DFT results

Calculations on the cell's unreacted Si-H bonds (8, held in place) around the step SiH2Cl* → SiH* + HCl(g) (at two bonded surface atoms (Si-SiH2Cl and Si-H)) on otherwise H-covered Si(110) (1.3 nm² cell) with PBEsol Born charges (remark: not checked against measurements; rough, from few k-points) yield a summed infrared intensity of their stretches (before the step, field normal to the surface) of 45 km/mol.

With PBEsol Born charges, we obtain for the cell's unreacted O-H bonds (5, held in place) around the step O-H* + Ru(EtCp)(dmpd) → O-Ru(EtCp)* + Hdmpd (dmpd = 2,4-dimethylpentadienyl) on Q³ α-cristobalite SiO2(101) surface (4.9 SiOH nm⁻²) (1.6 nm² cell) (remark: not checked against measurements; the product may have lower forms; rough, from few k-points) a summed infrared intensity of their stretches (after the step, field normal to the surface) of 22 km/mol.